{"formula": "Mg2Zr3TiC2", "sg": "P3m1", "xc": "r2SCAN meta-GGA", "D_calc [g/cm^3]": 4.49, "formation energy with respect to competing phases [meV per atom]": 59, "E_coh per atom [eV atom⁻¹]": 5.56, "density of states at the Fermi level [per eV per atom]": 0.69}